Computed values

loss of one O atom from adsorbed HCHO to the Ru(0001) surface, leaving CH₂* and O*, at a fluorine precoverage of 11.8 atoms per nm², 1.02 nm² cell; harmonic transition-state theory on RPBE//rev-vdW-DF2 (remark: the barrier may be far too high, as the path may not begin at the reactant's lowest pose); log10(kf/s⁻¹) at 200 °C: -14.2; log10(kf/s⁻¹) at 300 °C: -9.7; log10(kf/s⁻¹) at 400 °C: -6.4; log10(k_rev/s⁻¹) at 300 °C, per site at unit coverages: 0.6; log10 of the reactive sticking coefficient at 300 °C, neglecting site blocking by the layer: -23.2
reaction MoCp(CO)2(NO)* + O* → Mo(CO)2(NO)* + cyclo[CH(O)CHCHCHCH]* on Mo(111); harmonic transition-state theory on optB88-vdW//rev-vdW-DF2 (remark: the same calculation in rev-vdW-DF2 missed its lab check on barriers; an adsorbate's ring lies on the surface, and has nearly left its metal; the path's real top is probably higher; only an estimate, as no saddle converged); log10 of the site-normalized forward rate constant in s⁻¹ at unit coverages, 200 °C: -12.1; log10 of the site-normalized forward rate constant in s⁻¹ at unit coverages, 300 °C: -7.9; log10 of the site-normalized forward rate constant in s⁻¹ at unit coverages, 400 °C: -5.0
surface reaction CH₃N(CH)CH₂CH₂N(CH₃)CH₃_ads → CH₃N(CH₃)CH₂CH₂NCH₃_ads + CH_ads on Ni₂Al₃(101̄1), Al termination; harmonic transition-state theory on optB88-vdW//rev-vdW-DF2 (remark: the same calculation in rev-vdW-DF2 missed its lab check on barriers); log10(kf/s⁻¹) at 200 °C: 5.8; log10(kf/s⁻¹) at 300 °C: 7.2; log10(kf/s⁻¹) at 400 °C: 8.1; log10(k_rev/s⁻¹) at 300 °C, per site at unit coverages: -8.9
decomposition of surface-bound CH₂CCH to surface-bound CHCCH and hydrogen adatom on Rh(100); harmonic transition-state theory on RPBE//rev-vdW-DF2; log10(kf/s⁻¹) at 200 °C: 4.9; log10(kf/s⁻¹) at 300 °C: 6.4; log10(kf/s⁻¹) at 400 °C: 7.4; log10(k_rev/s⁻¹) at 300 °C, per site at unit coverages: 7.5
dissociation of SiHCl₃* into SiHCl₂* and Cl* on the Si-terminated (112) surface of tetragonal MoSi₂ precovered with 16.9 Si/nm², 1.24 nm² cell; harmonic transition-state theory on optB88-vdW//rev-vdW-DF2 (remark: the same calculation in rev-vdW-DF2 missed its lab check on clean surfaces' barriers; the surface itself rearranges; the layer rearranges into a lower form than its reference; the layer has a lower arrangement that the search missed; counts from the reactant's rearranged layer; the top may be too high, as its layer is in a higher form than the reactant's); log10(kf/s⁻¹) at 200 °C: 5.6; log10(kf/s⁻¹) at 300 °C: 6.7; log10(kf/s⁻¹) at 400 °C: 7.5
C2* decomposition to 2 C* over iridium (100); harmonic transition-state theory on RPBE//rev-vdW-DF2; log10(kf/s⁻¹) at 200 °C: 1.2; log10(kf/s⁻¹) at 300 °C: 3.3; log10(kf/s⁻¹) at 400 °C: 4.8; log10(k_rev/s⁻¹) at 300 °C, per site at unit coverages: -7.9
surface reaction Al(CH₃)₂Cl₂* + Cu* → Al(CH₃)Cl₂* + Cu(CH₃)* on θ-CuAl₂(101) with a mixed Al/Cu surface termination; harmonic transition-state theory on rev-vdW-DF2 (remark: this method missed its lab check on barriers; a lower path, on which other bonds change too, may exist); log10 of the site-normalized forward rate constant in s⁻¹ at unit coverages, 200 °C: 1.1; log10 of the site-normalized forward rate constant in s⁻¹ at unit coverages, 300 °C: 3.2; log10 of the site-normalized forward rate constant in s⁻¹ at unit coverages, 400 °C: 4.7; log10(k_rev/s⁻¹) at 300 °C, per site at unit coverages: 2.7
*Ta(NH)Br₃ + *H → *Ta(NH)Br₂ + *HBr step over N-terminated ε-phase TaN(101̄1); harmonic transition-state theory on optB88-vdW//rev-vdW-DF2 (remark: the same calculation in rev-vdW-DF2 missed its lab check on barriers; the path's real top is probably higher; only an estimate, as no saddle converged); log10 of the site-normalized forward rate constant in s⁻¹ at unit coverages, 200 °C: -5.1; log10 of the site-normalized forward rate constant in s⁻¹ at unit coverages, 300 °C: -1.8; log10 of the site-normalized forward rate constant in s⁻¹ at unit coverages, 400 °C: 0.6; log10(k_rev/s⁻¹) at 300 °C, per site at unit coverages: 11.2
the reaction AlH(CH3)2* → Al(CH3)2* + H* on Al-terminated RuAl(100) precovered with 1.9 chd per nm², 1.61 nm² cell, chd: 1,3-cyclohexadiene; harmonic transition-state theory on rev-vdW-DF2 (remark: this method missed its lab check on clean surfaces' barriers; the program warned about an electronic state); log10(kf/s⁻¹) at 200 °C: 3.3; log10(kf/s⁻¹) at 300 °C: 5.1; log10(kf/s⁻¹) at 400 °C: 6.4; log10(k_rev/s⁻¹) at 300 °C, per site at unit coverages: 10.4; log10 of the reactive sticking coefficient at 300 °C, neglecting site blocking by the layer: 0.0
Cl loss from SiHCl₃* to form SiHCl₂* and Cl* on the Si-terminated (111) facet of C54-type TiSi₂ already bearing 5.9 I adatoms per nm², 1.36 nm² cell; harmonic transition-state theory on rev-vdW-DF2 (remark: this method missed its lab check on clean surfaces' barriers; the layer has a lower arrangement that the search missed; the surface itself rearranges; only an estimate, as no saddle converged); log10(kf/s⁻¹) at 200 °C: -6.5; log10(kf/s⁻¹) at 300 °C: -3.4; log10(kf/s⁻¹) at 400 °C: -1.2; log10 of the reactive sticking coefficient at 300 °C, neglecting site blocking by the layer: -16.4
elementary step Si₃H₈(ads) → SiH₃SiH₂SiH₂(ads) + H(ads) on CO-precovered (5.7 nm⁻²) δ-Ni₂Si(100) with Ni termination, indexed in the b < a < c setting, 1.05 nm² cell; harmonic transition-state theory on RPBE//rev-vdW-DF2 (remark: the layer rearranges into a higher form than its reference, and a lower one may exist; it may split as it lands); log10(kf/s⁻¹) at 200 °C: 11.5; log10(kf/s⁻¹) at 300 °C: 11.8; log10(kf/s⁻¹) at 400 °C: 12.0
reaction Hf(NH)I₃* + H* → Hf(NH)I₂* + HI* on the Hf/N-terminated HfN(100) surface; harmonic transition-state theory on r2SCAN+rVV10//rev-vdW-DF2 (remark: the same calculation in rev-vdW-DF2 missed its lab check on barriers; freeing the products takes more than this barrier; a reactant or product has no intact minimum); log10 of the site-normalized forward rate constant in s⁻¹ at unit coverages, 200 °C: -21.6; log10 of the site-normalized forward rate constant in s⁻¹ at unit coverages, 300 °C: -15.5; log10 of the site-normalized forward rate constant in s⁻¹ at unit coverages, 400 °C: -11.2
dissociation of adsorbed SiH₂Cl₂ into SiHCl₂* and H* on the Ru/Si-terminated (110) surface of CsCl-type RuSi at an extra Si precoverage of 14.4 nm⁻², 0.97 nm² cell; harmonic transition-state theory on RPBE//rev-vdW-DF2 (remark: the reactant is unbound in this method, so this means little); log10(kf/s⁻¹) at 200 °C: 4.0; log10(kf/s⁻¹) at 300 °C: 5.4; log10(kf/s⁻¹) at 400 °C: 6.4
the reaction Al(CH3CH(CH2)CH3)2* → Al(CH3CH(CH2)CH3)* + CH3CH(CH2)CH3* on Al-terminated NiAl(100); harmonic transition-state theory on r2SCAN+rVV10//rev-vdW-DF2 (remark: the same calculation in rev-vdW-DF2 missed its lab check on barriers; the saddle has no imaginary mode on a rigid slab; the barrier may be too low, as DFT didn't follow the whole path); log10(kf/s⁻¹) at 200 °C: 10.3; log10(kf/s⁻¹) at 300 °C: 10.7; log10(kf/s⁻¹) at 400 °C: 11.0; log10(k_rev/s⁻¹) at 300 °C, per site at unit coverages: 3.3
Ta(CH₃)₃Cl₂* dissociation to Ta(CH₃)₂Cl₂* and CH₃* on Si-precovered, Si-terminated TaSi₂(101̄2) (11.8 added atoms/nm²), 1.53 nm² cell; harmonic transition-state theory on optB88-vdW//rev-vdW-DF2 (remark: the same calculation in rev-vdW-DF2 missed its lab check on clean surfaces' barriers; the surface itself rearranges; no saddle, as the path falls straight to the products; may be too fast, as any rise to the separated fragments isn't counted; further bonds break past the saddle); log10(kf/s⁻¹) at 200 °C: 8.7; log10(kf/s⁻¹) at 300 °C: 9.1; log10(kf/s⁻¹) at 400 °C: 9.3; log10 of the probability of reaction per surface impingement from the gas at 300 °C: -1.5
surface reaction ZrF₄* → ZrF₃* + F* on aluminum-terminated D023-ZrAl₃(110); harmonic transition-state theory on rev-vdW-DF2 (remark: this method missed its lab check on barriers); log10(kf/s⁻¹) at 200 °C: 2.7; log10(kf/s⁻¹) at 300 °C: 4.7; log10(kf/s⁻¹) at 400 °C: 6.0; log10(k_rev/s⁻¹) at 300 °C, per site at unit coverages: 10.2; log10 of the probability of reaction per surface impingement from the gas at 300 °C: 0.0
reaction NO* → N* + O* on Al/Cu-terminated η2-CuAl(001) (axes b < c < a); harmonic transition-state theory on RPBE//rev-vdW-DF2; log10(kf/s⁻¹) at 200 °C: 11.1; log10(kf/s⁻¹) at 300 °C: 11.5; log10(kf/s⁻¹) at 400 °C: 11.7; log10(k_rev/s⁻¹) at 300 °C, per site at unit coverages: -10.3
reaction Co(tmeda)Cl2* → Co(tmeda)Cl* + Cl* on Si-terminated CoSi2(111) precovered with 6.1 Co per nm², 1.49 nm² cell, tmeda: tetramethylethylenediamine; harmonic transition-state theory on optB88-vdW//rev-vdW-DF2 (remark: the same calculation in rev-vdW-DF2 missed its lab check on clean surfaces' barriers; an adsorbed state may be short-lived; the saddle has no imaginary mode on a rigid slab; may be too fast, as any rise to the separated fragments isn't counted); log10(kf/s⁻¹) at 200 °C: 12.4; log10(kf/s⁻¹) at 300 °C: 12.4; log10(kf/s⁻¹) at 400 °C: 12.4